Q: What does r²SCAN+rVV10 with HSE06 band edges give for La(001) in contact with YOF(0001) (rhombohedral oxyfluoride structure)?
A: The n-type SBH is 1.46 eV.

Q: What does r²SCAN+rVV10 give for Pmc21 ScAlN2(110) [wurtzite (10-10)] on Amm2 KNbO3(010)?
A: The work of separation per unit area is 1.08 J/m², the shortest interatomic distance across the interface is 1.82 Å and the interfacial dipole energy is 0.365 eV.

Task: estimate the HSE06 + spin-orbit coupling result for the CdxMg1−xS (x = 0.1875)/HgxMg1−xS (x = 0.0625) heterojunction, pseudomorphic on Hg0.3125Mg0.6875S(001).
Answer: conduction band offset (Hg0.0625Mg0.9375S relative to Cd0.1875Mg0.8125S) -0.0880 eV, valence band offset (Cd0.1875Mg0.8125S relative to Hg0.0625Mg0.9375S) -0.0228 eV, calculated energy gap of Cd0.1875Mg0.8125S 3.86 eV and calculated energy gap of Hg0.0625Mg0.9375S 3.75 eV

Task: estimate the r²SCAN+rVV10 with HSE06 band edges result for P42/mnm GeO2(110) on P21/c SrBiO3(10-1).
Answer: valence band offset (GeO2 relative to SrBiO3) -2.03 eV and conduction band offset (GeO2 relative to SrBiO3) 0.634 eV

Task: estimate the r²SCAN+rVV10 result for Sn(100) in contact with Sc2O3(110) (bixbyite structure).
Answer: interfacial separation 2.31 Å

Q: What does r²SCAN+rVV10 with HSE06 band edges give for Ir(001) in contact with HfO2(210) (polar orthorhombic hafnia structure)?
A: The n-type SBH is 3.26 eV.

Q: What does r²SCAN+rVV10 with HSE06 band edges give for Pnma NiSi(111) on I4/mmm Bi2O2Se(101) (remark: this method failed a lab check: a barrier's change between two metals on one substrate)?
A: The n-type SBH is -0.367 eV and the p-type SBH is 1.32 eV.

Task: estimate the r²SCAN+rVV10 with HSE06 band edges result for P63/mmc C(0001) on P-3m1 CaO2H2(0001) (remark: this method failed a lab check: a barrier's change between two metals on one substrate).
Answer: n-type SBH 4.36 eV and p-type SBH 1.78 eV